DFT results

With MACE-MPA-0 (machine-learned potential), we obtain for the Nb$_\text{Ta}$ defect in Ba$_3$Ta$_2$O$_7$ [I4/mmm] (1 out of 4) a substitution energy of 0.37 eV.
With PBEsol, we obtain for the Ge$_\text{Cu}$ defect in L12 Au$_3$Cu (1 out of 8) a substitution energy of 0.50 eV.
Calculations on the P$_\text{Se}$ defect (site 1 of 2) in Zn$_3$Se$_2$Te [P3m1] (1 out of 8) with rSCAN (remark: doubtful: it includes the strain energy of another functional's geometry) yield a substitution energy of 1.73 eV.
Calculations on Pb substituting for As (3-fold site) in MoNiAs [P-62m] (1 in 9) with LDA (remark: doubtful: it includes the strain energy of another functional's geometry) yield a substitution energy of 2.86 eV.
Calculations on the Mg$_\text{Ti}$ defect (site 2 of 2) in Ti$_4$TaV$_3$C$_4$ [R3m] (1 out of 8) with HSE06 yield a substitution energy of 1.93 eV.
With SevenNet-0 (machine-learned potential), we obtain for the Te$_\text{P}$ defect (next to 4 In) in In$_2$Ga$_5$P$_3$Sb$_4$ [Cm] (1 out of 9) a substitution energy of -0.13 eV.
Calculations on the Sn$_\text{V}$ defect in MgCo$_2$V$_2$O$_8$ [C2/m] (1 out of 4) with r²SCAN yield a substitution energy of 4.60 eV.
With PBEsol, we obtain for the Sc$_\text{Mg}$ defect in MgFeBi$_2$O$_6$ [R3] (1 out of 4) a substitution energy of -1.54 eV.